First-principles data

Task: estimate the r²SCAN result for triclinic Al3In2GaN6 (P1, No. 1) (remark: doubtful: it includes the strain energy of another functional's geometry).
Answer: mixing energy relative to AlGaN2 and AlInN2 in the Cm structure -7.426 meV per atom